Calculated properties

With HSE06 hybrid DFT, we obtain for a neutral cobalt antisite on the tin site in Sn$_{2}$Al$_{3}$CoZr$_{3}$ (P31m) (27-atom simulation cell) a density of states within about 0.4 eV of the Fermi energy of 0.320 states/eV per atom, a spin polarization around the Fermi energy of 21.41 %, a total magnetic moment per cell of 5.796 μ_B and a maximum local spin moment of 1.750 μ_B.

With OFR2, we obtain for an indium-for-zinc substitution (site 1 of 3) in Zn$_{11}$Yb (I4$_{1}$/amd) (1 in every 22 substituted) a density of states within about 0.4 eV of the Fermi energy of 0.206 states/eV per atom.